{"formula": "ZrNb2WN4", "sg": "P3m1", "xc": "PET-OMAD-S (machine-learned potential)", "shear modulus (Hill average) [GPa]": 151.8, "Young's modulus (Hill average) [GPa]": 387.8, "elastic constant C11 [GPa]": 479.2, "elastic constant C12 [GPa]": 198.6, "elastic constant C13 [GPa]": 193.9, "elastic constant C33 [GPa]": 477.9}
{"formula": "bismuth oxyselenide", "sg": "C2/c", "case": "(100) surface plane, t_film = 16.5 Å", "xc": "hybrid DFT (HSE06)", "calculated smallest direct gap [eV]": 2.216}
{"formula": "ScMo₅", "sg": "Cmmm", "xc": "r²SCAN+SOC", "density of states within about 0.2 eV of the Fermi level [states/eV per atom]": 0.553}
{"formula": "W₃Mo₃Al₂", "sg": "Pmm2", "case": "vanadium-for-tungsten substitution (site 1 of 2), 1-in-12 replacement", "xc": "DFT-PBEsol", "substitution energy [eV]": -0.4}
{"formula": "Cu₂ZnO₄", "sg": "Fd3̄m", "xc": "DFT (LDA)", "net magnetic moment [μB per atom]": 0.4}
{"formula": "BiAlTe3", "sg": "P21/m", "case": "(010) surface, 12.4 Å film", "xc": "DFT-PBEsol", "calculated smallest direct gap [eV]": 1.036}
{"formula": "YPdAuAg", "sg": "I4̄m2", "case": "neutral vacancy on the yttrium sublattice, simulation box of 32 atoms", "xc": "TM", "density of states within about 0.4 eV of the Fermi level [states/eV per atom]": 0.431}
{"formula": "Ca₄ZnO₅", "sg": "I4", "case": "(100) surface plane, t_film = 11.0 Å", "xc": "hybrid DFT (HSE06)", "calculated smallest direct gap [eV]": 3.808}
{"formula": "VHfNbC₃", "sg": "P3m1", "case": "(112̄0) surface plane, t_film = 4.7 Å", "xc": "DFT-PBEsol", "density of states within about 0.2 eV of the Fermi level [states/eV per atom]": 0.535}
{"formula": "RbGaP", "sg": "C2/m", "xc": "r²SCAN+SOC", "mean electron effective mass [electron masses]": 0.25}
{"formula": "Fe2Pd8Al", "sg": "C2/m", "case": "(001) surface, 17.4 Å film", "xc": "DFT-PBEsol", "net magnetic moment [μB per atom]": 0.7}
{"formula": "Ca₃Ga₃Si₂TaO₁₄", "sg": "P321", "case": "nitrogen-for-oxygen substitution (next to 1 Ga and 1 Si), 1-in-28 replacement", "xc": "DFT (r2SCAN)", "net spin moment of the cell [μB]": 1, "largest spin moment on one atom [μB]": 0.608}
{"formula": "HfCoAl", "sg": "P31m", "case": "zinc-for-cobalt substitution (9-fold site), 1-in-9 replacement", "xc": "AM05", "density of states within about 0.4 eV of the Fermi level [states/eV per atom]": 0.652}
{"formula": "Cr₄MoWS₄Se₈", "sg": "Cm", "xc": "PET-OMat-S (machine-learned potential)", "remark": "doubtful: it includes the strain energy of another functional's geometry", "energy of mixing from Cr2MoS2Se4 and Cr2WS2Se4 in the P3m1 structure [meV/atom]": 2.551}
{"formula": "Ti₃NbMn₄", "sg": "Pmmm", "case": "cadmium-for-manganese substitution (next to 4 Nb and 4 Ti), 12.5% Cd doping", "xc": "TM", "remark": "doubtful", "net spin moment of the cell [μB]": 1.79}
{"formula": "NaCd₄As₃", "sg": "R3̄m", "case": "bismuth-for-cadmium substitution (4-fold site), 1-in-16 replacement", "xc": "rev-vdW-DF2", "remark": "doubtful: it includes the strain energy of another functional's geometry", "substitution energy [eV]": 1.0}